YCuSi in P63/mmc, No. 194, (11-20) face, film 6.1 angstroms in thickness by r2SCAN+D3(BJ)-ATM => specific surface energy 1.98 J/m^2
Sr2Mg6Zn3 in P-62m, No. 189, (10-10) face, film 22.1 angstroms in thickness by r2SCAN+D3(BJ)-ATM (remark: doubtful: it includes the strain energy of another functional's geometry) => specific surface energy 0.77 J/m^2
YH2Cl in P6/mmm, (11-20) surface, 11.4 Å film by DFT-LDA (remark: doubtful: it includes the strain energy of another functional's geometry) => specific surface energy 0.71 J/m^2
Y5Bi4S in I4/m, No. 87, (0 0 1) face, film 12.3 angstroms in thickness by PET-OMAD-S (machine-learned potential) => specific surface energy 0.50 J/m^2
NbNi2Al in P4/mmm, No. 123, (1 1 0) face, film 5.9 angstroms in thickness by r²SCAN => specific surface energy 2.14 J/m^2
RbLaS2 in R-3m, No. 166, (11-20) face, film 4.3 angstroms in thickness by HSE => specific surface energy 0.49 J/m^2
MoGeSi in P4/nmm, No. 129, (1 0 0) face, film 6.8 angstroms in thickness by r2SCAN+SOC (remark: doubtful: it includes the strain energy of another functional's geometry) => specific surface energy 2.12 J/m^2
Y3CTe in Cmcm, No. 63, (1 1 0) face, film 14.6 angstroms in thickness by HSE (remark: doubtful: it includes the strain energy of another functional's geometry) => specific surface energy 1.13 J/m^2
Sr3BeN2O in P4/mmm, No. 123, (1 1 0) face, film 7.9 angstroms in thickness by r²SCAN => specific surface energy 0.63 J/m^2
SrMgPt2Zn in I-4m2, No. 119, (1 0 0) face, film 4.2 angstroms in thickness by PET-MAD-S 1.6 (machine-learned potential) => specific surface energy 1.03 J/m^2
NbW2Mo in Fm-3m, No. 225, (1 1 0) face, film 4.5 angstroms in thickness by r2SCAN+SOC (remark: doubtful: it includes the strain energy of another functional's geometry) => specific surface energy 3.04 J/m^2
Sc4RhNi2 in R-3m, No. 166, (0001) face, film 14.4 angstroms in thickness by r²SCAN => specific surface energy 1.04 J/m^2
NbMoAl6 in C2/m, (010) surface, 3.9 Å film by HSE (remark: doubtful: it includes the strain energy of another functional's geometry) => specific surface energy 2.08 J/m^2
Ta7Ir6 in R-3m, No. 166, (10-11) face, film 8.9 angstroms in thickness by r2SCAN+SOC (remark: doubtful: it includes the strain energy of another functional's geometry) => specific surface energy 2.99 J/m^2
BiIn3Se6 in P21/m, No. 11, (0 1 0) face, film 4.1 angstroms in thickness by DFT-LDA (remark: doubtful: it includes the strain energy of another functional's geometry) => specific surface energy 0.33 J/m^2
TaV5C6 in C2/m, No. 12, (0 1 0) face, film 8.9 angstroms in thickness by r²SCAN => specific surface energy 3.13 J/m^2
PdAu3Cu2In3 in P-62m, (10-10) surface, 13.2 Å film by r²SCAN => specific surface energy 0.99 J/m^2
Hf2ZrCN2 in Immm, No. 71, (1 0 0) face, film 9.7 angstroms in thickness by optPBE-vdW (remark: doubtful: it includes the strain energy of another functional's geometry) => specific surface energy 3.16 J/m^2
LaZnAsN in P63mc, No. 186, (11-20) face, film 8.0 angstroms in thickness by HSE (remark: doubtful: it includes the strain energy of another functional's geometry) => specific surface energy 0.73 J/m^2
ordered MgSe0.5Te0.5 in P3m1, No. 156, (11-20) face, film 13.2 angstroms in thickness by DFT-LDA (remark: doubtful: it includes the strain energy of another functional's geometry) => specific surface energy 0.41 J/m^2
Hg2Zn3S4Se in I-4m2, (100) surface, 5.9 Å film by r²SCAN => specific surface energy 0.42 J/m^2
W3MoC4 in Imm2, (100) surface, 5.8 Å film by r2SCAN+SOC (remark: doubtful: it includes the strain energy of another functional's geometry) => specific surface energy 3.89 J/m^2
YHOSe in P21/m, (100) surface, 10.3 Å film by HSE => specific surface energy 0.47 J/m^2
C14 HfFe2 in P63/mmc, No. 194, (10-10) face, film 8.4 angstroms in thickness by r2SCAN+rVV10 (remark: doubtful: it includes the strain energy of another functional's geometry) => specific surface energy 2.81 J/m^2